- CuMn in R-3m, No. 166: DFT-PBE (remark: not the ground state) calculated band gap 0.00 eV
- CdO, (001) film, roughly 7 angstroms thick: revPBE calculated band gap 0.00 eV
- rhombohedral AlBiO3, (11-20) surface, 10.7 Å thick film: PBE0 calculated band gap 3.97 eV
- FK, (001) film, roughly 14 angstroms thick: HSE06@PBE calculated band gap 7.11 eV